First-principles data

PBEsol run on tetragonal O4V2Zn, +2% equibiaxial strain in (100) finished: magnetic moment = 0.0 μB per atom
PBEsol run on F6MoRa (R-3m), -1% equibiaxial strain in (11-20) finished: magnetic moment = 0.2 μB per atom
r2SCAN run on cubic spinel CoFe2O4, at a pressure of 1.5 GPa (remark: doubtful: two programs disagree under PBEsol) finished: magnetic moment = 1.9 μB per atom; vs experiment: CoFe2O4 (spinel, Fd-3m) at ambient pressure: saturation moment per atom 0.529 μB (0 K)
WC run on Co4GeV (Pmc21) (remark: doubtful: the cells may differ in a second way, such as a distortion that only some of them made, so their differences needn't come from the stated change) finished: magnetic moment = 0.2 μB per atom
v2-sregTM run on FePd4 (I4/m), ferromagnetic alignment finished: magnetic moment = 0.9 μB per atom
PBEsol+SOC run on Co2Pt2PdNi (P4mm) finished: magnetic moment = 0.9 μB per atom
r²SCAN+rVV10 run on PdTe4V (Cm) finished: magnetic moment = 0.2 μB per atom
PBEsol run on CoMn2Ni3 (P3m1) finished: magnetic moment = 0.5 μB per atom
r2SCAN run on FeS5TeV2 (Cm) finished: magnetic moment = 0.2 μB per atom
r2SCAN run on Mn3PdSn4Y2 (P-4m2), in the Y2PdMn3Ga4 lattice finished: magnetic moment = 1.1 μB per atom
HSE06 run on post-perovskite Mn2O3 (Cmcm) finished: magnetic moment = 1.6 μB per atom
HSE06 run on HfSeTe3V (Pm), in the HfNbSeTe3 lattice finished: magnetic moment = 0.3 μB per atom
AM05 run on Co2Nb (P63/mmc), -1.5% [0001] uniaxial strain, lateral dimensions fixed finished: magnetic moment = 0.3 μB per atom
PBEsol run on Mn7Pd9 (I4/mmm), at a pressure of 9 GPa (remark: not the ground state) finished: magnetic moment = 1.9 μB per atom
r2SCAN run on NiPt2 (Cmcm), in the Ir2Ni lattice finished: magnetic moment = 0.5 μB per atom
r2SCAN run on MnNb3O6 (P6322) finished: magnetic moment = 0.4 μB per atom
LDA run on Cs2ReF6 (P-3m1), +1.5% biaxial strain in the (0001) plane finished: magnetic moment = 0.3 μB per atom
PBEsol run on Ag3CoNi4 (P4mm), -1.5% equibiaxial strain in (100) finished: magnetic moment = 0.5 μB per atom
LDA run on Ag3MnSc3Se8 (R-3m) finished: magnetic moment = 0.2 μB per atom
HSEsol run on AlMn (P4/mmm), uud state finished: magnetic moment = 0.4 μB per atom
vdW-DF-cx run on InNiPd4 (Cmmm) finished: magnetic moment = 0.1 μB per atom
HISS run on MnCo2Mg3 (P4/mmm), on the lattice of MnCo2Tl3 finished: magnetic moment = 1.4 μB per atom
rev-vdW-DF2 run on CuO3Si (Pmma), -2.4% (001) biaxial strain, out-of-plane dimension fixed (remark: not the ground state) finished: magnetic moment = 0.2 μB per atom
PBEsol run on Fe3Ir2Ni6Pd (Pmm2), -1.2% equibiaxial strain in (001) finished: magnetic moment = 1.1 μB per atom